First-principles data

Q: What does r2SCAN meta-GGA give for the bound vacancy–bromine pair in Cu (copper) (space group Fm-3m, cubic) (Br adjacent to 12 Cu)?
A: The nearest Br–Cu separation is 2.65 angstrom and the off-center displacement of Br from the vacancy at the nearest ideal Cu site is 0.00 angstrom.